According to DFT (LDA), zirconium orthogermanate (ZrGeO4) in P21, No. 4 has an enthalpy of formation of -2.88 eV/atom.

According to DFT-PBE, Co2MoAl in Fm-3m has an enthalpy of formation of -0.20 eV/atom.

At the r2SCAN+rVV10 level, Ti2NbCN2 in Immm (remark: doubtful: it includes the strain energy of another functional's geometry) shows an enthalpy of formation of -1.48 eV/atom.

At the DFT-PBEsol level, TaPdGe in P4/nmm, No. 129 shows an enthalpy of formation of -0.25 eV/atom.

According to PBE+U, BaLuMn2O6 in Cmmm has an enthalpy of formation of -2.69 eV/atom.

At the DFT-PBEsol level, VTaO4 in Pnc2, No. 30 shows an enthalpy of formation of -2.64 eV/atom.

At the DFT-r2SCAN level, Ta3NbCo8 in R3m, No. 160 (FM ordering) (remark: doubtful: it includes the strain energy of another functional's geometry) shows an enthalpy of formation of -0.11 eV/atom.

According to DFT-PBE, SnPbSe2 in P4/mmm, No. 123 has an enthalpy of formation of -0.49 eV/atom.

According to DFT-PBEsol, YSc2InN4 in I-4m2, No. 119 has an enthalpy of formation of -1.42 eV/atom.

At the PBE+U level, CsScMnF6 in Imma shows an enthalpy of formation of -3.62 eV/atom.

According to DFT-PBEsol, SnGe7 in P3m1, No. 156 has an enthalpy of formation of 0.04 eV/atom.

At the DFT-PBE level, PbSiO4 in F-43m, No. 216 shows an enthalpy of formation of -1.43 eV/atom.